Calculated properties

HSE06 gives Al4P3Sb (Amm2) (-3.6% uniaxial strain along [100]) a calculated bandgap of 0.49 eV.
PBEsol predicts that Zr2AlC (P63/mmc) (on the lattice of Nb2AlC) has a calculated bandgap of 0.00 eV.